Simulation summary

zinc aluminate spinel (No. 227), -2.25% uniaxial strain along [111]; rigid-ion Morse (force field); energy relative to the unstrained cell 4.772 meV/atom; uniaxial stress, positive in tension -7.176 GPa
Ti4Cu (No. 87); r2SCAN+rVV10; density of states within about 0.2 eV of the Fermi level 1.432 states/eV per atom
Ta4NbW (No. 12); DFT (PBEsol); density of states within about 0.4 eV of the Fermi level 1.130 states/eV per atom; shear modulus (Hill average) 70.44 GPa; Young's modulus (Hill average) 190.7 GPa; highest zone-centre vibration of the computed cell 210.2 cm⁻¹; energy of mixing from Ta5W and Nb5W in the C2/m structure -6.999 meV/atom; Poisson's ratio (Hill average) 0.354
Be2Zn3S4Se (No. 119), +3.6% shear strain between [100] and [001]; r2SCAN meta-GGA; energy relative to the unstrained cell 4.181 meV/atom; shear stress 2.065 GPa
pyrite-type GeN2 (No. 205); DFT-LDA; lowest optical phonon at the zone centre (negative if imaginary) 225.5 cm⁻¹
Sr2PbSnO6 (P21/c), at 4 GPa; HSE06 hybrid DFT; computed band gap 2.59 eV
Rh2CdCu3 (Cmmm), on the lattice of Rh2CdZn3; r2SCAN+D3(BJ); density of states within about 0.2 eV of the Fermi level 1.020 states/eV per atom
Na2AgP (Cmcm); PET-OMAD-S+D3(BJ) (machine-learned potential); volume 19.7 Å³/atom
α-bismuth trioxide, at 5 GPa; HSE06 hybrid DFT; computed band gap 3.13 eV; vs experimental value: Bi2O3 (α, monoclinic, P21/c) at ambient pressure: band gap 2.85 eV
LaAgPdAu (No. 47); DFT-LDA; computed band gap 0.00 eV
AlGaN2 (No. 115); PET-MAD-S 1.6 (machine-learned potential); energy of formation -1.15 eV/atom
Rb2Cu2HfS4 (No. 21); HLE17; mean electron mass 1.74 m_e